Simulation summary

[r2SCAN] amorphous InGaZnO4, O atom (bonded to 3 In and 1 Ga; 3.31 Å from the defect) at interstitial H (charge -1; as a hydroxyl; nearest metals Zn at 2.1 Å, Ga at 2.4 Å, In at 2.5 Å, Zn at 2.6 Å and Zn at 2.7 Å) (remark: not checked against measurements; a learned potential made the glass; metals trap two of the electrons, and in HSE06 such forms are almost never as stable as charge +1; includes a lasting rearrangement of the glass; without the cell's charged background, about 0.2 eV higher per unit of positive charge; with the core hole its sign may differ): initial-state O 1s core-level binding energy shift relative to the O average in the defect-free film = 0.25 eV, initial-state O 1s core-level binding energy shift relative to the same atom in the defect-free structure = 0.18 eV